Computed values

r2SCAN meta-GGA predicts that Pb$_\text{Bi}$ in BiNi$_{2}$ZrSc$_{4}$ (#69) (1 of 4 replaced) has an a-axis lattice constant of 9.829 Å, a b of 9.835 Å, a c-axis length of 13.55 Å, a mean distance between the dopant and its 10 nearest neighbours of 3.110 Å and a volumetric strain based on volume per atom of -0.031 %.

HSE06 hybrid DFT gives V$_\text{N}^{0}$ in MoTiCN (#186) (relative to the pure elements, supercell of 32 atoms) (remark: doubtful: it includes the strain energy of another functional's geometry) a defect formation enthalpy ΔH$_{f}$ of 1.82 eV.

DFT-LDA gives the (010) surface of Ni$_{3}$Pd (#12) (d$_{slab}$ = 3.9 Å) a work function φ of 4.56 eV.

PET-MAD-S 1.6 (machine-learned potential) predicts that Y substituting for Zr in Zr2PdNi3In2 (P-4m2) (1 in 8) has a ΔE$_{sub}$ of -0.01 eV.

PET-OMat-S (machine-learned potential) gives V$_\text{La}^{0}$ (next to 2 Pt, 1 Rh and 3 Te) in PtRhLa$_{4}$Te$_{2}$ (#10) (relative to the pure elements, supercell of 32 atoms) a defect formation enthalpy ΔH$_{f}$ of 3.18 eV.

r2SCAN+D3(BJ) predicts that ZrTiVSe6 (Cm) has a volume per atom of 23.2 A^3/atom.

DFT-LDA predicts that P$_\text{Se}$ (site 1 of 2) in ScMgSe$_{2}$ (#160) (1 of 14 replaced) (remark: doubtful: it includes the strain energy of another functional's geometry) has a ΔE$_{sub}$ of 0.65 eV.

r2SCAN+SOC gives P$_\text{Si}$ (site 1 of 10) in ordered Ge$_{0.5}$Si$_{6.5}$C (#8) (1 of 26 replaced) a DOS near E$_{F}$ (about ±0.4 eV) of 0.114 states/eV per atom.

DFT (PBEsol) predicts that Mo$_{2}$W$_{2}$TaSi$_{10}$ (#139) has a C33 of 520.1 GPa, a C44 of 207.2 GPa and a Voigt-Reuss-Hill Poisson ratio ν$_{VRH}$ of 0.174.

DFT (PBEsol) gives V$_\text{Ca}^{0}$ in Mg$_{2}$CaS$_{3}$ (#71) (30-atom host supercell) (remark: doubtful) a total spin magnetic moment of the cell of 0.333 μ_B and a largest atomic spin magnetic moment of 0.033 μ_B.

HSE06 hybrid DFT predicts that Al$_{4}$AgNi$_{3}$ (#123) has a DOS near E$_{F}$ (about ±0.4 eV) of 0.256 states/eV per atom.

MACE-MPA-0 (machine-learned potential) gives Sc2S2Te (Immm) (remark: without LO-TO splitting) a maximum zone-center phonon frequency (no LO-TO splitting) of 275 1/cm.

HSE06 hybrid DFT gives RuSbP (#31) a calculated lowest direct bandgap of 1.346 eV and a hole effective mass (harmonic mean over directions) of 0.666 m₀.

r2SCAN meta-GGA gives Vac$_\text{Ti}^{0}$ (site 1 of 2) in CrVTi$_{4}$N$_{6}$ (#12) (relative to the pure elements, supercell of 24 atoms) (remark: doubtful: the cells may be in different spin or electronic states, so their differences needn't come from the stated change) a defect formation enthalpy ΔH$_{f}$ of 2.89 eV.

HSE06 hybrid DFT predicts that a neutral Ga vacancy in Hf2Ga2Al (P4/mbm) (40-atom cell, from the pure elements) (remark: doubtful: it includes the strain energy of another functional's geometry) has a defect formation enthalpy ΔH$_{f}$ of 2.06 eV.

r2SCAN meta-GGA predicts that ordered SrAl$_{0.5}$In$_{0.5}$ (#8) has a calculated E$_{g}$ of 0.00 eV.